Computed values

With DFT-PBEsol, we obtain for BaSrCuAsO [P-1] (remark: doubtful: a label or description may not fit the structure that was computed) a total energy with respect to the Pm configuration with 57% unlike-atom pairs of 4.091 meV per atom.